First-principles data

Crystal  System  Method  Remark  ΔΦBn (doped − undoped) [eV]
Co in place of Ni at the interface of NiSi2(111) on Si(111), type B  0.49×10¹⁴ per cm²  r2SCAN  the Fermi level reaches a band edge; an idealized interface; this method failed its lab check  0.02
Te substituting for As at the NiAl(001)/GaAs(001) interface  sheet concentration of 1.56×10¹⁴ atoms/cm²  r2SCAN  a lone dopant may differ; an idealized interface; this method failed its lab check on Si and Ge  -0.23